Task: estimate the DFT (r2SCAN) result for an O vacancy (charge +1; the missing O was bonded to 3 In and 1 Ga; nearest metals In at 1.5 Å, In at 2.1 Å, In at 2.4 Å, Ga at 2.8 Å and In at 3.6 Å) in InGaZnO4 (amorphous, quench rate = 270 K/ps) (remark: not checked against measurements; a learned potential made the glass; this form is never the stable one in HSE06).
Answer: second-moment width √M2 of the full In, Ga and H ESR hyperfine envelope 235.3 mT, standard deviation of the complete electron paramagnetic resonance line shape from hyperfine coupling to all indium, gallium and hydrogen nuclei but the single largest contributor 118.0 mT and spin-density participation ratio normalised to a cell of about 170 atoms 0.049

Task: estimate the DFT (r2SCAN) result for an O vacancy holding one H (charge 0; as H on metal; the missing O was bonded to 1 Ga and 3 Zn; nearest metals Zn at 1.4 Å, Ga at 1.8 Å, Ga at 3.2 Å, Zn at 3.4 Å and Ga at 3.6 Å) in amorphous phase of In-Ga-Zn-O with 1:3:2 cation stoichiometry (remark: not checked against measurements; a learned potential made the glass; this form is never the stable one in HSE06).
Answer: second-moment width √M2 of the full In, Ga and H ESR hyperfine envelope 63.2 mT, standard deviation of the complete electron paramagnetic resonance line shape from hyperfine coupling to all indium, gallium and hydrogen nuclei but the single largest contributor 4.3 mT and spin-density participation ratio normalised to a cell of about 170 atoms 0.035

Task: estimate the DFT (r2SCAN) result for an O vacancy holding one H (charge 0; as H on metal; the missing O was bonded to 4 Zn; nearest metals Zn at 1.7 Å, Zn at 2.0 Å, Zn at 2.3 Å, Zn at 2.7 Å and Zn at 3.2 Å) in amorphous Ga-Zn oxide (Ga:Zn = 1:2) (remark: not checked against measurements; a learned potential made the glass; it may ionize in a larger cell; this form is never the stable one in HSE06).
Answer: second-moment width √M2 of the full In, Ga and H ESR hyperfine envelope 109.0 mT, standard deviation of the complete electron paramagnetic resonance line shape from hyperfine coupling to all indium, gallium and hydrogen nuclei but the single largest contributor 1.3 mT and spin-density participation ratio normalised to a cell of about 160 atoms 0.034

Q: What does LAK on r²SCAN geometries give for an O vacancy holding one H (charge 0; as H on metal; the missing O was bonded to 1 In and 2 Ga; nearest metals Ga at 1.8 Å, Ga at 1.9 Å, In at 2.2 Å, Ga at 3.5 Å and Ga at 3.8 Å) in amorphous phase of In-Ga-Zn-O with 2:3:1 cation stoichiometry (remark: not checked against measurements; a learned potential made the glass; this form is never the stable one in HSE06)?
A: The second-moment width √M2 of the full In, Ga and H ESR hyperfine envelope is 65.7 mT, the standard deviation of the complete electron paramagnetic resonance line shape from hyperfine coupling to all indium, gallium and hydrogen nuclei but the single largest contributor is 26.8 mT and the spin-density participation ratio normalised to a cell of about 170 atoms is 0.048.

Task: estimate the DFT (r2SCAN) result for an O vacancy (charge +1; the missing O was bonded to 1 Ga and 3 Zn; nearest metals Zn at 1.9 Å, Zn at 1.9 Å, Ga at 2.0 Å, Zn at 2.1 Å and Zn at 3.7 Å) in amorphous Ga-Zn oxide (Ga:Zn = 1:1) (remark: not checked against measurements; a learned potential made the glass; this form is never the stable one in HSE06).
Answer: second-moment width √M2 of the full In, Ga and H ESR hyperfine envelope 7.5 mT, standard deviation of the complete electron paramagnetic resonance line shape from hyperfine coupling to all indium, gallium and hydrogen nuclei but the single largest contributor 4.7 mT and spin-density participation ratio normalised to a cell of about 160 atoms 0.087

Task: estimate the HSE06 on r²SCAN geometries result for an O vacancy (charge +1; the missing O was bonded to 1 In, 1 Ga and 1 Zn; nearest metals Zn at 1.7 Å, Ga at 1.9 Å, In at 2.7 Å, Zn at 3.3 Å and Zn at 3.3 Å) in amorphous phase of In-Ga-Zn-O with 5:1:6 cation stoichiometry (remark: not checked against measurements; a learned potential made the glass; it may ionize in a larger cell; this form is never the stable one in HSE06).
Answer: second-moment width √M2 of the full In, Ga and H ESR hyperfine envelope 66.3 mT, standard deviation of the complete electron paramagnetic resonance line shape from hyperfine coupling to all indium, gallium and hydrogen nuclei but the single largest contributor 15.4 mT and spin-density participation ratio normalised to a cell of about 160 atoms 0.044

Q: What does HSE06 on r²SCAN geometries give for an O vacancy (charge +1; the missing O was bonded to 4 In; nearest metals In at 1.9 Å, In at 2.1 Å, In at 2.5 Å, Zn at 2.9 Å and In at 2.9 Å) in amorphous indium-zinc oxide (1:2 In:Zn) (remark: not checked against measurements; a learned potential made the glass; it may ionize in a larger cell; this form is never the stable one in HSE06)?
A: The second-moment width √M2 of the full In, Ga and H ESR hyperfine envelope is 232.3 mT, the standard deviation of the complete electron paramagnetic resonance line shape from hyperfine coupling to all indium, gallium and hydrogen nuclei but the single largest contributor is 104.7 mT and the spin-density participation ratio normalised to a cell of about 160 atoms is 0.065.

Task: estimate the HSE06 on r²SCAN geometries result for interstitial H (charge 0; with one electron trapped on metals) in amorphous Ga2O3 (remark: not checked against measurements; a learned potential made the glass; such forms are almost never the stable ones; some sites may ionize in a larger cell).
Answer: standard deviation of the full EPR spectrum due to In, Ga and H hyperfine coupling, averaged over 4 sites 114.5 mT, σ of the entire EPR pattern (In, Ga and H hfs), min of 4 sites 101.0 mT, SD of the complete ESR hyperfine pattern from In, Ga and H (maximum of 4 sites) 132.9 mT and site-to-site scatter (1σ, 4 sites) in the standard deviation of the entire EPR pattern arising from In, Ga and H hyperfine interactions 13.8 mT

Q: What does LAK on r²SCAN geometries give for an O vacancy (charge +1; the missing O was bonded to 3 In and 1 Zn; nearest metals Zn at 1.8 Å, In at 2.1 Å, In at 2.1 Å, In at 2.9 Å and In at 3.1 Å) in amorphous indium-zinc oxide (1:1 In:Zn) (remark: not checked against measurements; a learned potential made the glass; it may ionize in a larger cell; this form is never the stable one in HSE06)?
A: The second-moment width √M2 of the full In, Ga and H ESR hyperfine envelope is 147.4 mT, the standard deviation of the complete electron paramagnetic resonance line shape from hyperfine coupling to all indium, gallium and hydrogen nuclei but the single largest contributor is 12.3 mT and the spin-density participation ratio normalised to a cell of about 160 atoms is 0.078.

Task: estimate the HSE06 on r²SCAN geometries result for an O vacancy (charge +1; the missing O was bonded to 2 Ga and 1 Zn; nearest metals Ga at 1.9 Å, Zn at 2.3 Å, Ga at 2.4 Å, Ga at 2.9 Å and Ga at 3.3 Å) in amorphous gallium-zinc oxide (2:1 Ga:Zn) (remark: not checked against measurements; a learned potential made the glass; this form is never the stable one in HSE06).
Answer: second-moment width √M2 of the full In, Ga and H ESR hyperfine envelope 105.5 mT, standard deviation of the complete electron paramagnetic resonance line shape from hyperfine coupling to all indium, gallium and hydrogen nuclei but the single largest contributor 2.3 mT and spin-density participation ratio normalised to a cell of about 170 atoms 0.024

Task: estimate the DFT (r2SCAN) result for an O vacancy (charge +1; the missing O was bonded to 3 Ga; nearest metals Ga at 1.8 Å, Ga at 2.2 Å, Ga at 2.4 Å, Ga at 3.4 Å and Ga at 3.5 Å) in amorphous indium-gallium oxide (1:5 In:Ga) (remark: not checked against measurements; a learned potential made the glass; this form is never the stable one in HSE06).
Answer: second-moment width √M2 of the full In, Ga and H ESR hyperfine envelope 51.5 mT, standard deviation of the complete electron paramagnetic resonance line shape from hyperfine coupling to all indium, gallium and hydrogen nuclei but the single largest contributor 27.3 mT and spin-density participation ratio normalised to a cell of about 180 atoms 0.043

Q: What does DFT (r2SCAN) give for an O vacancy (charge +1) in amorphous phase of In-Ga-Zn-O with 1:3:6 cation stoichiometry (remark: not checked against measurements; a learned potential made the glass; such forms are almost never the stable ones; some sites may ionize in a larger cell)?
A: The standard deviation of the full EPR spectrum due to In, Ga and H hyperfine coupling, averaged over 37 sites is 86.4 mT, the σ of the entire EPR pattern (In, Ga and H hfs), min of 37 sites is 3.4 mT, the SD of the complete ESR hyperfine pattern from In, Ga and H (maximum of 37 sites) is 587.7 mT and the site-to-site scatter (1σ, 37 sites) in the standard deviation of the entire EPR pattern arising from In, Ga and H hyperfine interactions is 120.6 mT.

Q: What does HSE06 on r²SCAN geometries give for an O vacancy (charge +1; the missing O was bonded to 2 In and 2 Ga; nearest metals Ga at 1.8 Å, Ga at 1.9 Å, In at 2.6 Å, In at 2.9 Å and Ga at 3.4 Å) in amorphous indium-gallium oxide (2:1 In:Ga) (remark: not checked against measurements; a learned potential made the glass; this form is never the stable one in HSE06)?
A: The second-moment width √M2 of the full In, Ga and H ESR hyperfine envelope is 65.9 mT, the standard deviation of the complete electron paramagnetic resonance line shape from hyperfine coupling to all indium, gallium and hydrogen nuclei but the single largest contributor is 15.8 mT and the spin-density participation ratio normalised to a cell of about 180 atoms is 0.038.

Q: What does LAK on r²SCAN geometries give for an O vacancy (charge +1; the missing O was bonded to 2 In and 1 Ga; nearest metals Ga at 1.9 Å, In at 2.2 Å, In at 2.3 Å, Zn at 2.9 Å and In at 3.7 Å) in amorphous In-Ga-Zn oxide (In:Ga:Zn = 1:2:1) (remark: not checked against measurements; a learned potential made the glass; this form is never the stable one in HSE06)?
A: The second-moment width √M2 of the full In, Ga and H ESR hyperfine envelope is 80.0 mT, the standard deviation of the complete electron paramagnetic resonance line shape from hyperfine coupling to all indium, gallium and hydrogen nuclei but the single largest contributor is 44.6 mT and the spin-density participation ratio normalised to a cell of about 170 atoms is 0.050.

Q: What does LAK on r²SCAN geometries give for interstitial H (charge 0; as H on metal; nearest metals Zn at 1.7 Å, Zn at 2.0 Å, In at 3.1 Å, Ga at 3.1 Å and Zn at 3.3 Å) in amorphous In-Ga-Zn oxide (In:Ga:Zn = 2:1:2) (remark: not checked against measurements; a learned potential made the glass; the structure isn't a minimum in HSE06; this form is never the stable one in HSE06)?
A: The second-moment width √M2 of the full In, Ga and H ESR hyperfine envelope is 15.0 mT, the standard deviation of the complete electron paramagnetic resonance line shape from hyperfine coupling to all indium, gallium and hydrogen nuclei but the single largest contributor is 7.7 mT and the spin-density participation ratio normalised to a cell of about 160 atoms is 0.042.

Q: What does HSE06 on r²SCAN geometries give for an O vacancy (charge +1; the missing O was bonded to 4 Zn; nearest metals Zn at 1.8 Å, Zn at 1.9 Å, Zn at 2.0 Å, Zn at 3.0 Å and Zn at 3.3 Å) in amorphous phase of In-Ga-Zn-O with 1:1:4 cation stoichiometry (remark: not checked against measurements; a learned potential made the glass; it may ionize in a larger cell; this form is never the stable one in HSE06)?
A: The second-moment width √M2 of the full In, Ga and H ESR hyperfine envelope is 30.0 mT, the standard deviation of the complete electron paramagnetic resonance line shape from hyperfine coupling to all indium, gallium and hydrogen nuclei but the single largest contributor is 24.5 mT and the spin-density participation ratio normalised to a cell of about 160 atoms is 0.065.